First-principles data

## pristine GaN (10-10) facet, Ge atom (in GeH3; bonded to 3 H, and to N of the surface) of reacted GeH4 (split into GeH3 (on N) and H (on Ga)), θ = 1.01 nm⁻²
r2SCAN ΔSCF on r2SCAN+rVV10 geometries results
remark: its lab check passed, but had no case like this; a 3p hole stands in for the 3d one; other products may be lower
Ge 3d5/2 binding energy (referenced to the vacuum level of the adsorbate-free surface, calibrated to one measured line): 36.03 eV

## fluorite PtAl2(110) with 8.1 O atoms per nm², deposited at random and annealed, mean of 2 samples, 148 Å² surface cell
PBEsol + Boltzmann transport results
remark: the same calculation in r2SCAN missed its lab check on pure metals
1 − p, with p the Fuchs specularity parameter (0 for specular reflection): 0.850
resistivity increase due to surface scattering times film thickness, per surface, for thick films, averaged over the direction of current flow: 12.32 μΩ cm nm
thickness-normalised excess resistivity Δρ·d for one surface of a thick film, current in the [1-10] direction: 11.17 μΩ cm nm
thickness-normalised excess resistivity Δρ·d for one surface of a thick film, current in the [001] direction: 13.48 μΩ cm nm